Crystal, Space group, System, Method, Result
Hf2CSb, R-3m, "(11-20) surface, 10.1 Å film", r2SCAN, mean nearest-neighbor separation 2.419 Å; extent of the slab's atomic coordinates along the surface normal 9.323 Å; minimum distance between any two atoms 2.162 Å
intermetallic MgAg₆Al, "P4/mmm, #123", "neutral Ag vacancy (V_Ag) (site 1 of 2), 32-atom simulation cell, with respect to the elemental phases", r2SCAN, formation enthalpy 0.8 eV
tungsten phosphide (WP₂), "C2/m, #12", -, TM, density of states N(E) averaged over approximately E_F ± 0.4 eV 0.320 states/eV per atom
barium strontium tin oxide (Ba₂SrSnO), "P4/mmm, #123", -, PBEsol, V/N 30 Å³ per atom
NbPd3Zn2, P4/mmm, -, r2SCAN, density of states N(E) averaged over approximately E_F ± 0.2 eV 0.378 states/eV per atom
ordered IrIn₀.₅Ga₀.₅, "P4/mmm, #123", "(110) surface, film 10.5 angstroms in thickness", PBEsol, density of states N(E) averaged over approximately E_F ± 0.2 eV 0.562 states/eV per atom
K3NbSe2Te2, Fmm2, "(110) surface, 16.2 Å film", r²SCAN+D3(BJ), CBM depth below vacuum 3.7 eV
zirconium nickel silicide (ZrNi₂Si₂), "I4/mmm, #139", "Ag incorporated on the Zr sublattice (Ag_Zr), 1 of 5 replaced", r2SCAN, lattice parameter a 3.764 Å; length of lattice vector c 9.618 Å; average distance from the impurity site to the 16 nearest atoms 2.982 Å; ΔV_atom/V_atom 0.481 %